{"compound": "[Ru(C₃H₄N₂)(H₂O)₅]³⁺(aq)", "system": "octahedral, doublet, ligand bound by 1 ring N, protonated at ring N; ligand, in any protonation state: pyrazole", "method": "B3LYP-D4/C-PCM with no outer waters", "bond length d(Ru–N) to the ligand's ring donor atom [Å]": 1.984, "min. Ru–water bond length [Å]": 2.038, "largest Ru–Ow bond distance [Å]": 2.098}
{"compound": "monocation [Ru(C₇H₃NO₄)(H₂O)₃]⁺ in water solution", "system": "distorted octahedral, doublet, ligand bound by 2 carboxyl O and 1 ring N; ligand, in any protonation state: dipicolinate", "method": "B3LYP-D4/C-PCM with no outer waters", "bond length d(Ru–N) to the ligand's ring donor atom [Å]": 1.967, "ruthenium–carboxyl oxygen bond length [Å]": 2.036, "min. Ru–water bond length [Å]": 2.078, "largest Ru–Ow bond distance [Å]": 2.116}